{"compound": "bare Cu(110)", "system": "ordered monolayer of the amine C8H19N (R-NH2 → RNH2*, R = octyl), 4.46 molecules per nm², 2 per cell", "method": "rev-vdW-DF2", "remark": "not checked against measurements", "substrate work function before coating [eV]": 4.72}
{"compound": "clean Ir(111)", "system": "ordered monolayer of the thiol C12H23F3S (R-SH → RS* + ½ H2, R = 12,12,12-trifluorododecyl), 4.49 molecules per nm², 2 per cell", "method": "r2SCAN+rVV10 on rev-vdW-DF2 geometries", "remark": "not checked against measurements", "substrate work function before coating [eV]": 5.64}
{"compound": "clean Co(0001)", "system": "ordered monolayer of the sulfonic acid C10H5F17O3S (R-SO3H → RSO3* + ½ H2, R = 1H,1H,2H,2H-perfluorodecyl), 3.81 molecules per nm², 2 per cell", "method": "optB88-vdW on rev-vdW-DF2 geometries", "remark": "not checked against measurements; noisy by about 0.05 eV", "substrate work function before coating [eV]": 5.24}
{"compound": "clean Al(111)", "system": "ordered monolayer of the carboxylic acid C3H6O2 (R-COOH → RCOO* + ½ H2, R = ethyl), 3.63 molecules per nm², 1 per cell", "method": "optB88-vdW on rev-vdW-DF2 geometries", "remark": "not checked against measurements; noisy by about 0.05 eV", "substrate work function before coating [eV]": 4.23}
{"compound": "clean (110) facet of RuAl", "system": "ordered monolayer of the thiol C6HF5S (R-SH → RS* + ½ H2, R = pentafluorophenyl), 2.66 molecules per nm², 1 per cell", "method": "BEEF-vdW on rev-vdW-DF2 geometries", "remark": "not checked against measurements; r2SCAN+rVV10's magnetism here may be an artefact", "substrate work function before coating [eV]": 4.91}
{"compound": "uncoated θ-TaN(0001) whose outermost layer is Ta", "system": "ordered monolayer of the phosphonic acid C8H19O3P (R-PO(OH)2 → RPO3H* + ½ H2, R = octyl), 4.48 molecules per nm², 1 per cell", "method": "BEEF-vdW on rev-vdW-DF2 geometries", "remark": "not checked against measurements", "substrate work function before coating [eV]": 5.26}